First-principles data

According to LAK on r2SCAN geometries, an O atom (bonded to 1 Ga and 2 Zn; 2.47 Å from the defect) at an O vacancy holding two H (charge +2; as one H on metal and a hydroxyl; the missing O was bonded to 1 In, 2 Ga and 1 Zn; nearest metals Ga at 1.7 Å, Ga at 2.2 Å, In at 2.4 Å, Zn at 2.5 Å and Zn at 3.6 Å) in amorphous In-Ga-Zn oxide (In:Ga:Zn = 1:2:1) (remark: such values missed their lab check; a learned potential made the glass) has a ¹⁷O NMR quadrupolar coupling parameter C_Q of 3.95 MHz.
According to ωB97M-V//r2SCAN+rVV10, the reaction O-H* + RuCp2 → O-Ru(C5H5)* + CpH (RuCp2 = bis(cyclopentadienyl)ruthenium) at a full inhibitor layer of bis(dimethylamino)dimethylsilane (bound by SiMe2(NMe2)2 + H* → SiC4H12N* + C2H7N; 2.1 per nm²), less one molecule per cell, on a-SiO2 with a surface OH coverage of 4.1 per nm² (1.45 nm² surface unit cell) (remark: not checked against measurements; one patch of a glass that a learned potential made; the reference layer relaxed to a lower form; the slab has a lower form) has an apparent barrier (transition state vs. separated reactants) of 1.76 eV, a surface reaction barrier starting from the adsorbed state of 2.57 eV, a transition-state energy difference between the inhibited and uninhibited surfaces (inhibited − uninhibited, each at its best site) of 0.95 eV, an E(adsorbed products) − E(separated reactants) of 0.89 eV and an overall reaction energy, separated reactants to separated products of 2.05 eV.
According to harmonic transition-state theory on r2SCAN+rVV10//rev-vdW-DF2, the surface reaction NH3(ad) → NH2(ad) + H(ad) on ethylbenzene-modified Mo(110) (1.1 molecules nm⁻²) (1.75 nm² cell, PhEt: ethylbenzene) (remark: the same calculation in rev-vdW-DF2 missed its lab check on clean surfaces' barriers) has a log10(k_f/s⁻¹) at 200 °C of 5.7, a log10(k_f/s⁻¹) at 300 °C of 6.9, a log10(k_f/s⁻¹) at 400 °C of 7.6 and a log10(k_rev/s⁻¹) at 300 °C, per site at unit coverages of -1.8.
According to ωB97M-V//r2SCAN+rVV10, the reaction O-H* + Hf(NO3)4 → O-Hf(NO3)3* + HNO3 on a-HfO2 with a surface OH coverage of 6.7 per nm² (1.19 nm² surface unit cell) (remark: r2SCAN+rVV10 missed its lab check on barriers; one patch of a glass that a learned potential made) has an apparent barrier (transition state vs. separated reactants) of -1.65 eV.
At the ωB97M-V//ωB97X-D3(BJ) level, gaseous PCl2(SH) (name: dichloro(sulfanyl)phosphine) (remark: not checked against measurements) shows a vertical ionization energy of 9.83 eV, an adiabatic ionisation potential (AIP) of 9.27 eV, an AEA of 1.35 eV and a VDE of the anion of 3.32 eV.
At the optB88-vdW//rev-vdW-DF2 level, the reaction AlH2F* → AlHF* + H* on Al/Ni-terminated NiAl(110) (remark: the same calculation in rev-vdW-DF2 missed its lab check) shows a barrier height from the adsorbed reactant to the transition state of 0.11 eV and an E_TS relative to the gas-phase reactant of -1.82 eV.
According to rev-vdW-DF2, CH3CHCH(ads) on Ru(10-11) has a minimum bond length from adsorbed-species carbon to surface ruthenium of 2.04 Å, a minimum bond length from adsorbed-species hydrogen to surface ruthenium of 1.91 Å, a longest carbon-hydrogen bond length in the adsorbate of 1.18 Å and a r_max(C–C), adsorbate-internal bonds of 1.51 Å.
At the detailed balance with unit sticking on optB88-vdW//rev-vdW-DF2 level, Al(N(CH3)2)Cl2 on the Al-terminated Al3Ti(110) surface (remark: the same calculation in rev-vdW-DF2 missed its lab check on binding energies) shows a log10 k_des (s⁻¹) at 200 °C of -7.4, a log10 k_des (s⁻¹) at 300 °C of -3.0 and a log10 k_des (s⁻¹) at 400 °C of 0.1.
According to LAK on r2SCAN geometries, an O atom (bonded to 1 In, 1 Ga and 1 Zn at 1.83 to 2.12 Å) in underdense amorphous InGaZnO4 of density 4.75 g/cm³ (melt-quench model no. 8, without defects) (remark: such values missed their lab check; a learned potential made the glass) has a ¹⁷O NMR quadrupolar coupling parameter C_Q of 4.68 MHz.
At the r2SCAN on r2SCAN+rVV10 geometries level, one Kr atom in amorphous SiN:H containing 20 at.% hydrogen (modeled as Si44N62H26) (diffusion bottleneck in one simulation cell, ring of 6 Si + 6 N, center 0.92 Å from the nearest unperturbed host atom, closest contact d(Kr–H) = 2.26 Å) (remark: not checked against measurements; the glass is a bond-switching model) shows an energy barrier for permeation from the gas phase to the highest saddle point on the most favourable path through the glass of 5.50 eV and an overall diffusion barrier along the optimal minimum-energy path (MEP) through the glass, referenced to the lowest-energy site of 5.62 eV.
According to HSE06 on r2SCAN geometries, the O atom (of those within 4 Å) whose 1s level changes most at an O vacancy (charge +2) in a-In-Ga-O (cation ratio In:Ga = 1:1) (remark: such values missed their lab check; a learned potential made the glass; some sites include a lasting rearrangement of the glass) has a site-averaged magnitude of C_Q for ¹⁷O (16 sites) of 4.32 MHz, a smallest magnitude of C_Q = e²qQ/h for ¹⁷O among 16 sites of 1.88 MHz, a largest absolute ¹⁷O quadrupole coupling constant C_Q among 16 sites of 6.56 MHz, a standard deviation (1σ) of the magnitude of the ¹⁷O quadrupolar coupling constant C_Q over 16 sites of 1.45 MHz, a mean magnitude of the ¹⁷O quadrupolar coupling constant C_Q over the 4 sites coordinated by 2 In and 1 Ga of 5.04 MHz and a mean magnitude of the ¹⁷O quadrupolar coupling constant C_Q over the 6 sites coordinated by 1 In and 2 Ga of 4.71 MHz.
According to rev-vdW-DF2, an ordered monolayer of the phosphonic acid C12H27O3P (R-PO(OH)2 → RPO3H* + ½ H2, R = dodecyl) on bare W(110) (4.04 molecules per nm², 2 per cell) has a number of gauche defects in the tails of 0 per cell, a mean number of adsorbate–substrate bonds of 3 per molecule and an average O(molecule)–W(surface) bond distance of 2.30 Å.
At the ωB97X-D3(BJ) level, gaseous Ge(SH)2⁻ (doublet, anion of: bis(sulfanyl)germanium) shows a zero-point energy of 0.483 eV, a harmonic frequency of the softest vibrational mode of 130 cm⁻¹ and a highest vibrational frequency in the harmonic approximation of 2732 cm⁻¹.
At the transition-state theory on r2SCAN+rVV10 level, the reaction Mg(C5H5)2(g) + H* → MgC5H5* + C5H6(g) (exchange with a surface group; the molecule's C atom bonds to the surface group's H atom, and the rest of the molecule stays on the surface) at a surface N atom on H/In0.25Ga0.75N(000-1) (three out of four top-layer atoms carry H, 1.11 nm² simulation cell) (remark: not checked against measurements; a higher saddle may lie on the way; a lower path may exist; one random arrangement of the alloy) shows a log10 of the surface reaction rate constant in s⁻¹, starting from the adsorbed state, at 700 °C of 1.4, a log10 of the surface reaction rate constant in s⁻¹, starting from the adsorbed state, at 900 °C of 3.4 and a log10 of the surface reaction rate constant in s⁻¹, starting from the adsorbed state, at 1100 °C of 4.9.
At the PBE0-D3(BJ)//ωB97X-D3(BJ) level, gaseous MoCl4⁻ (quartet, anion of: molybdenum tetrachloride) (remark: the doublet is spin-contaminated, so the true gap may differ much) shows a ΔE_el(quartet → doublet) of 0.48 eV.
At the LDA level, the polar Pca2₁ phase of ZrO2 with 6.25 cat.% Ba and compensating vacancies on 3.12% of O sites (zero pressure, single Zr30Ba2O62 SQS realization, uniform (no nucleation or domain walls) switching via Pbcm with through-plane O displacement past the cations) (remark: not checked against measurements) shows a switching barrier E_b of 113.9 meV per formula unit, an energy of the switched state referenced to the as-built state, dopants staying on the same sites of 0.1 meV per formula unit and a c-axis spontaneous polarization, half the polarization change on switching of 59.9 μC/cm².